DFT results

Substitutional Ge on the Al site at a pure-screw threading dislocation (b = c) in aluminum nitride AlN (P6$_{3}$mc) (Burgers vector [0001], line along [0001], lowest core structure found, one defect per 10.0 Å of line) was studied in r²SCAN, where its distance from Ge to its nearest atom (at the core, charge +1) equals 1.79 Å, its Löwdin charge of Ge (at the core, charge +1) equals 1.26 e, its distance of its best site from the core's centre (charge +1) equals 2.5 Å and its excess Voronoi volume of its best site in the clean core (charge +1) equals -2.9 %.